Calculated properties

RbUOSe2 (space group P21/m) / r2SCAN+rVV10 / calculated min. direct gap 1.04 eV / calculated band gap in the presence of spin-orbit coupling 0.81 eV